First-principles data

Within r2SCAN+rVV10, half-Heusler ZrNiGe(110) surface in #216 (slab thickness = 10.3 Å) is found to have a calculated VBM–CBM gap of 0.00 eV.
Within PBEsol, TaNbW₆(100) surface in #44 (slab thickness = 7.9 Å) is found to have a calculated VBM–CBM gap of 0.00 eV.
V6GaPd in Pm-3 was studied in PBEsol, where its calculated VBM–CBM gap equals 0.00 eV.
Within HSE12, the (111) surface of Nb2Ru6B in Fm-3m (9.1 Å film) is found to have a calculated VBM–CBM gap of 0.00 eV.
Within HSE06, LiSr4TaNb2O12 in I4/mmm is found to have a calculated VBM–CBM gap of 4.06 eV.
Within TASK, the (010) surface of Pd8AgZn2 in Immm (10.3 Å film) is found to have a calculated VBM–CBM gap of 0.00 eV.
V₃Mo₂(112̄0) surface in #166 (slab thickness = 6.3 Å) was studied in HISS, where its calculated VBM–CBM gap equals 0.00 eV.
Co₂Ni₂CuRu₂ in #6 was studied in HSE06, where its calculated VBM–CBM gap equals 0.00 eV.